DFT results

Task: estimate the DFT (LDA) result for monoclinic ordered Ge₀.₇₅Sn₀.₂₅O₂ (C2/m) (remark: doubtful: it includes the strain energy of another functional's geometry).
Answer: E_form -2.01 eV per atom

Q: What does DFT-PBE give for orthorhombic HfNiAu₃ (Pnma)?
A: The E_form is -0.38 eV per atom.

Q: What does DFT-PBEsol give for tetragonal K₅NBr₂ (P4/mmm) (remark: doubtful: it includes the strain energy of another functional's geometry)?
A: The E_form is -0.63 eV per atom.

Task: estimate the PET-OMat-S (machine-learned potential) result for orthorhombic CoSi₂ (cobalt disilicide) (Cmce).
Answer: E_form -0.42 eV per atom
When CoSi2 (Fm-3m) is measured, the formation enthalpy is -24.6 kcal/mol (298 K).

Task: estimate the PET-OMat-S (machine-learned potential) result for hexagonal AgSb (P6₃/mmc).
Answer: E_form 0.08 eV per atom

Task: estimate the DFT-PBEsol result for tetragonal Sr₂HfTaO₆ (I4/m).
Answer: E_form -3.20 eV per atom

Q: What does DFT (LDA) give for cubic GaSb₃N₄ (P-43m)?
A: The E_form is 0.56 eV per atom.

Q: What does DFT-PBEsol give for orthorhombic ordered InAs₀.₂Sb₀.₈ (Imm2) (remark: doubtful: it includes the strain energy of another functional's geometry)?
A: The E_form is -0.07 eV per atom.

Task: estimate the PW91 result for Bi2O2Te (I4/mmm) (remark: doubtful: it includes the strain energy of another functional's geometry).
Answer: E_form -0.88 eV per atom

Task: estimate the PBE+U result for MnCoVO4 (C2/m).
Answer: E_form -1.96 eV per atom

Q: What does DFT-r2SCAN give for trigonal Hg₂Zn₄Se₅Te (P3m1)?
A: The E_form is -0.56 eV per atom.

Q: What does DFT-PBEsol give for InGa3Sb4 (P3m1)?
A: The E_form is -0.08 eV per atom.